Calculations on the (0001) surface of BaAg6F12 (R-3m) (ending in BaAg6F12 over BaAg6F12, from the bulk band edges) with r2SCAN meta-GGA yield an electron affinity of 5.81 eV.

Calculations on a Ga antisite on the In site in GaIn2Cu3Se6 (C2) (Wyckoff site 2b, x = 0, y = 0.75, z = 0.5, growth conditions minimizing the defect formation energy) with r2SCAN with HSE06 band edges yield a defect formation energy ΔHD,q (q = 0, EF = EV) of 0.00 eV.

Calculations on BeSe (110) (P4_2/mnm) (terminated by a half-occupied layer of Be2Se2, with Be beneath, from the bulk band edges) with HSE06 hybrid DFT yield an ionisation energy of 6.44 eV.

With r2SCAN meta-GGA, we obtain for the (10-10) surface of Zr3CoNiPdAl3 (P-6) (ending in Pd over Zr) a work function φ of 4.03 eV.

With r2SCAN with HSE06 band edges, we obtain for B incorporated on the Ga sublattice in Ga3Fe (P4_2/mnm) (4c position, (x, y, z) = (0, 0.5, 0), growth chemical potentials minimizing the defect's E_form) a defect formation energy ΔHD,q (q = 0, EF = EV) of 1.60 eV.

Calculations on CdI2-type VCl2 (0001) (P-3m1) (Cl-terminated, with V beneath, from the bulk band edges) with r2SCAN+U+rVV10 yield an ionisation energy of 6.00 eV.

With r2SCAN meta-GGA, we obtain for the (001) surface of MnFe14Ga (Cmmm) (ending in MnFe2Ga over 2 Fe) a work function φ of 4.44 eV.

Calculations on N incorporated on the O sublattice in Ga2Na8O7 (P2_1/c) (Wyckoff position 4e (0.4, 0.7, 0.72), at the chemical potential limit most favorable to the defect) with r2SCAN with HSE06 band edges yield a defect formation energy ΔHD,q (q = +3, EF = EV) of 0.67 eV, a defect formation energy ΔHD,q (q = +2, EF = EV) of 0.39 eV, a defect formation energy ΔHD,q (q = 0, EF = EV) of 1.69 eV and a defect formation energy ΔHD,q (q = -1, EF = EV) of 4.12 eV.